First-principles data

Q: What does r²SCAN+rVV10 give for the reaction Si-H + HF → Si-F + H2 of one molecule with one Si-H bond in hydrogenated amorphous silicon, with 10% H (modelled as H12Si108) (at one 1.5 Å bond picked as typical, with the attacked Si bonded to H at 1.50, Si at 2.35, Si at 2.36 and Si at 2.36 Å, and the leaving H to 1 Si) (remark: this method missed its lab check on reaction energies; a learned potential made the glass; some cells of the glass have a lower form)?
A: The free energy of reaction (each gas at 1 bar, with the by-product removed to the gas, 25 °C) is -1.01 eV, the free energy of reaction (each gas at 1 bar, with the by-product removed to the gas, 400 °C) is -0.94 eV and the free energy of reaction (each gas at 1 bar, with the by-product removed to the gas, 900 °C) is -0.86 eV.

Q: What does HSE06//r²SCAN+rVV10 give for the removal of one surface atom as SiCl2(g) on Si(111), each top Si atom capped by one Cl, after adsorption of 1.7 Cl nm⁻² (1.15 nm² surface cell) (remark: not checked against measurements; a rebuilt layer, which a real surface needn't reach; an upper bound)?
A: The removal energy (at the easiest site found, with any ligands taken from the surface) is 1.33 eV.

Q: What does harmonic transition-state theory on r²SCAN+rVV10//rev-vdW-DF2 give for the CCHCHCHCHC* fragmentation step giving CHCHCHC* + CHC* on an Mo(110) slab (remark: the same calculation in rev-vdW-DF2 missed its lab check on barriers)?
A: The log10 of the forward rate constant in s⁻¹ (200 °C) is 8.6, the log10 of the forward rate constant in s⁻¹ (300 °C) is 9.4, the log10 of the forward rate constant in s⁻¹ (400 °C) is 10.0 and the log10 of the backward rate constant in s⁻¹ (300 °C, per site at unit coverages) is -0.4.

Task: estimate the r²SCAN result for a vacancy of O next to a vacancy of O in InGaZnO4 (P2/m) (with its cations ordered, in its lowest form at each charge) (remark: not checked against measurements).
Answer: lowest principal value of the elastic dipole (positive if it expands the crystal) (charge 0) -18.2 eV, middle principal value of the elastic dipole (positive if it expands the crystal) (charge 0) -16.9 eV and highest principal value of the elastic dipole (positive if it expands the crystal) (charge 0) -8.6 eV

Q: What does HSE give for an interstitial C atom in alpha-N4Si3 (P31c) (using elemental reference phases for the atomic chemical potentials) (remark: a lower state may be missing; not checked against measurements)?
A: The formation energy with Fermi level at valence band top (charge -2) is 12.63 eV.

Q: What does LAK + Landauer transport give for S substituting for Si at the Σ3 (112)[1-10] symmetric tilt grain boundary in fluorite CoSi2 (2.89 solute atoms per nm²) (remark: the same calculation in r2SCAN missed its lab check on pure metals' clean boundaries; the solute changed the boundary's structure; may not be converged)?
A: The specific resistance added to the clean boundary's is -0.39 fΩ m², the specific resistance is 1.42 fΩ m², the mean electron reflection probability is 53.3 % and the Landauer conductance per area is 0.3767 ×10¹⁵ S/m².

Task: estimate the PBE0-D3(BJ) on r²SCAN+rVV10 geometries result for the reaction Zr-O + HF → Zr-F + H-O of one molecule with one Zr-O bond in Zr2Al2O7 (amorphous) (single site chosen for a low-energy product: bond length 2.22 Å, Zr under attack bound to 7 O, departing O bound to 3 Zr with angles of 87° and 104° to that bond) (remark: the same calculation in r2SCAN+rVV10 missed its lab check on reaction energies; a learned potential made the glass; other bonds change too; the search is unsure in glasses with a metal; the molecule splits at another bond first).
Answer: reaction energy (from the free gas and the empty glass, negative if favourable) -1.31 eV

Q: What does B2GP-PLYP-D3(BJ)//ωB97X-D3(BJ) give for gaseous Mg(NH2)(NEtMe) (name: amido(ethylmethylamido)magnesium) (remark: not checked against measurements)?
A: The vertical ionization energy is 7.39 eV, the adiabatic ionization energy is 7.13 eV, the adiabatic electron affinity is 0.23 eV and the anion vertical detachment energy is 0.85 eV.